orthorhombic MgB$_{2}$C$_{2}$ in Pnnm, No. 58 by r²SCAN -> gap slope with pressure -33.0 meV/GPa, calculated gap slope with log volume 4.04 eV, calculated least direct gap slope with log volume 0.39 eV, hydrostatic bulk modulus 123 GPa
monoclinic Zr$_{4}$Ta$_{2}$C$_{5}$ in C2/m, No. 12 by r²SCAN (remark: metallic, and in good metals electrons carry most of the heat) -> electronic thermal conductivity by Wiedemann Franz at 300 K 31 W/(m K), bulk over shear modulus 1.41, longitudinal sound speed 6.99 km/s, transverse sound speed 4.22 km/s, mean sound speed 4.66 km/s, Debye temperature 584 K, minimum lattice thermal conductivity 1.5 W/(m K)
monoclinic Na$_{2}$Ga$_{2}$O$_{3}$ in C2/m, No. 12 by r2SCAN shifted to the HSE06 gap -> onset of direct absorption at 1 per μm 3.77 eV, calculated onset above band gap 0.07 eV, onset of direct absorption at 10 per μm 4.43 eV, direct absorption at 589 nm 0.00 per μm, efficiency of an ideal solar cell 0.5 μm thick by direct absorption 0.3 %
rhombohedral Y$_{3}$Ni$_{8}$Pt in R3m, No. 160 by r²SCAN -> states at Fermi level with spin-orbit coupling 0.67 per eV per atom, cohesive energy with spin-orbit coupling 4.89 eV/atom
LiCrSnF6 in P312 by r2SCAN+U -> volume 13.2 Å³ per atom
orthorhombic HfAsTe in Immm, No. 71 by r²SCAN -> shear modulus 64.2 GPa, Young's modulus 154 GPa, Poisson ratio 0.20, density 9.37 g/cm³, hydrostatic bulk modulus 84.4 GPa, universal anisotropy index 0.25
Zr8Ta in I4/mmm by r²SCAN -> nearest neighbours (Zr–Zr) 3.09 Å, nearest neighbours (Zr–Ta) 3.13 Å
orthorhombic Rb$_{5}$Te$_{2}$Cl$_{2}$ in Cmce, No. 64 by r2SCAN+rVV10 -> volume 39.2 Å³ per atom
orthorhombic MnIrO$_{4}$ in Pnc2, No. 30 by r2SCAN+U -> volume 10.0 Å³ per atom
trigonal TlPbAsF$_{6}$ in P3, No. 143 by HSE -> calculated least direct gap 4.78 eV, calculated band gap with spin-orbit coupling 4.58 eV, calculated least direct gap with spin-orbit coupling 4.58 eV
Au3Al2 in Pnma by r²SCAN -> mean Bader basin volume (Au) 24.9 Å³, mean Bader basin volume (Al) 6.8 Å³
tetragonal Mn$_{5}$Sb$_{4}$ in I4/m, No. 87 by r²SCAN -> elastic constant (C11) 51.7 GPa, elastic constant (C12) 35.6 GPa, elastic constant (C13) 26.4 GPa, elastic constant (C33) 100 GPa, elastic constant (C44) 24.2 GPa, elastic constant (C66) 27.1 GPa
trigonal SrMgPd$_{2}$Zn$_{2}$ in P$\bar{3}$m1, No. 164 by r²SCAN -> unscreened plasma energy of free electrons 5.78 eV, least unscreened plasma energy over polarisations 4.11 eV, lowest plasmon 6.62 eV, plasmonic quality −ε1/ε2 at 633 nm 0.51, sunlight absorbed by an opaque piece 28 %, daylight through a 10 nm film 36 %
orthorhombic Y$_{6}$Ni$_{2}$Cu in Immm, No. 71 by r²SCAN -> volume 24.2 Å³ per atom
trigonal KY(SO$_{4}$)$_{2}$ in P$\bar{3}$, No. 147 by r2SCAN shifted to the HSE06 gap -> onset of direct absorption at 1 per μm 7.63 eV, calculated onset above band gap 0.03 eV, onset of direct absorption at 10 per μm 7.72 eV, direct absorption at 589 nm 0.00 per μm, efficiency of an ideal solar cell 0.5 μm thick by direct absorption 0.0 %
WMoPt3 in C2/m by r²SCAN -> states at the Fermi level per eV per atom of its element (W 5d) 0.72, states at the Fermi level per eV per atom of its element (Mo 4d) 0.97, states at the Fermi level per eV per atom of its element (Pt 5d) 0.43
tetragonal UAsS in P4/nmm, No. 129 by r²SCAN -> band centre from the Fermi level (filled shells, As 4p) -3.34 eV, electrons per atom (filled shells, S 3p) 4.4, band centre from the Fermi level (filled shells, S 3p) -4.09 eV
Ge(N2H6)F6·H2O in Pnma by r2SCAN+rVV10 -> energy above hull 65 meV/atom, cohesive energy 3.73 eV/atom, density 2.75 g/cm³
orthorhombic La4AgN in Pmmn, No. 59 by r²SCAN -> volume 31.3 Å³ per atom
monoclinic Al$_{2}$O$_{3}$ in P2$_{1}$/m, No. 11 by r²SCAN -> elastic constant (C44) 94.1 GPa, elastic constant (C55) 71.3 GPa, elastic constant (C66) 55.1 GPa, elastic constant (C15) -0.2 GPa, elastic constant (C25) 3.4 GPa, elastic constant (C35) -2.8 GPa
monoclinic Cs$_{3}$RbPu$_{2}$Br$_{9}$ in C2/m, No. 12 by r2SCAN+U -> volume 45.0 Å³ per atom
Zr4Ir12B15 in P-1 by r²SCAN -> states at Fermi level with spin-orbit coupling 0.18 per eV per atom, cohesive energy with spin-orbit coupling 6.76 eV/atom
triclinic Na$_{4}$MoO$_{5}$ in P$\bar{1}$, No. 2 by r²SCAN -> gap slope with pressure 18.4 meV/GPa, calculated gap slope with log volume -0.99 eV, calculated least direct gap slope with log volume -1.11 eV, hydrostatic bulk modulus 54.0 GPa
IrBiAs in P21/c by r²SCAN -> gap slope with pressure 14.7 meV/GPa, calculated gap slope with log volume -1.91 eV, calculated least direct gap slope with log volume -2.03 eV, hydrostatic bulk modulus 130 GPa
monoclinic Ca$_{3}$Ni$_{4}$Ga$_{7}$ in C2/m, No. 12 by r²SCAN -> interband ε2 (3 eV) 10, interband ε2 (5 eV) 6.4
orthorhombic FeRuSi$_{2}$ in Pmma, No. 51 by r²SCAN -> resistivity times mean free path along worst axis 37.1 ×10⁻¹⁶ Ω m²
rhombohedral Cu$_{3}$NbTe$_{3}$Se in R3m, No. 160 by r2SCAN+rVV10 -> elastic constant (C11) 78.5 GPa, elastic constant (C12) 24.8 GPa, elastic constant (C13) 20.7 GPa, elastic constant (C33) 65.3 GPa, elastic constant (C44) 24.8 GPa, elastic constant (C14) 1.6 GPa
Pb(VO)2(PO4)2 in P21/c by r2SCAN+U -> bulk modulus 80 GPa
MgTa5C6 in C2/m by r²SCAN -> states at Fermi level with spin-orbit coupling 0.23 per eV per atom, cohesive energy with spin-orbit coupling 7.65 eV/atom
orthorhombic La$_{11}$Ir$_{4}$In$_{9}$ in Cmmm, No. 65 by r²SCAN -> states at the Fermi level 0.67 per eV per atom
monoclinic Sr$_{2}$Sn$_{3}$O$_{8}$ in C2/m, No. 12 by r²SCAN -> hole mass (along b) 2.4 m_e, hole mass (at 6° from c) 8.3 m_e, hole mass (at 6° from the normal to the bc plane) 19 m_e
Fr2LiInAs2 in Ibam by r2SCAN+rVV10 -> mean Bader charge (Fr) 0.68 e, mean Bader charge (Li) 0.88 e, mean Bader charge (In) 0.65 e, mean Bader charge (As) -1.45 e